formula & symmetry & experimental value & theory & calculated band gap [eV] \\
\hline
tetragonal Sr$_3$Cu$_2$Al$_2$O$_5$Se$_2$ & I4/mmm & - & HSE06 & 2.43 \\
ZnBe4Se4S & P21 & - & G0W0 with spin-orbit coupling & 4.72 \\
monoclinic Rb$_6$K$_2$Na$_3$InAl$_4$F$_{24}$ & Cm & - & r2SCAN & 5.56 \\
rhombohedral BaSr$_2$Be$_2$O$_3$Te$_2$ & R32 & - & HSE06 & 3.03 \\
half-Heusler ZrNiGe & F$\bar{4}$3m & - & r2SCAN & 0.82 \\
cubic HfRu(CN)$_6$ & Fm$\bar{3}$m & - & HSE06 & 3.81 \\
monoclinic AgMgGaSe$_3$ & Cm & - & DD-r2SCANH with spin-orbit coupling & 1.67 \\
LiAgZnGeO4 & Pc & - & HSE06 & 2.63 \\
PbS & Pnma & PbS (cubic, Fm-3m): band gap 0.41 eV (298 K) & HSE06+D3 & 1.70 \\
monoclinic Li$_4$Sr$_2$CaSi$_2$N$_6$ & C2/m & - & HSEsol & 3.33 \\
Ag2PbSe3 & Cc & - & r2SCAN & 0.00 \\
tetragonal VFe$_3$B$_4$ & P$\bar{4}$m2 & - & r2SCAN & 0.00 \\